Task: estimate the PET-MAD-S 1.6 (machine-learned potential) result for Pt<sub>2</sub>SeTe (space group P-6m2).
Answer: mixing enthalpy with respect to P63/mmc PtTe and P63/mmc PtSe 3.038 meV atom⁻¹

Task: estimate the r2SCAN result for Pt<sub>6</sub>Se<sub>5</sub>Te (space group R32) (remark: doubtful: the cell and its end members may not have kept one structure).
Answer: mixing enthalpy with respect to P63/mmc PtTe and P63/mmc PtSe -0.609 meV atom⁻¹